Crystal & Space group & Theory & Result \\
\hline
UB4O8 & C2/c & r²SCAN+U & electron effective mass 9.20 m_e \\
Cs3Cu2I5 & Pnma & r²SCAN+rVV10 & shortest Cu–Cu distance 2.45 angstrom; shortest Cu–I bond length 2.50 angstrom; shortest Cs–I bond length 3.70 angstrom \\